Calculated properties

Q: What does transition-state theory on optB88-vdW//r2SCAN+rVV10 give for the reaction [C8H17O3P]H* + Hf(NMe2)4 → [C8H17O3P]Hf(NMe2)3* + HNMe2 (Hf(NMe2)4 = tetrakis(dimethylamido)hafnium) at a full inhibitor layer of octylphosphonic acid (bound by OctPO3H2 → PC8H18O3* + ½ H2; 5.4 per nm²), less one molecule per cell, on bare Cu(111) (1.48 nm² cell, gas at 10 Pa) (remark: not checked against measurements; from a constrained structure, not a true saddle; the reference layer relaxed to a lower form; with estimated vibrations)?
A: The Arrhenius activation energy of the reaction from the adsorbed state at 250 °C is 4.46 eV, the lg(k/s⁻¹) for the reaction starting from the adsorbed state, 250 °C is -33.1 and the base-10 logarithm of the reactive sticking coefficient, 250 °C is -46.5.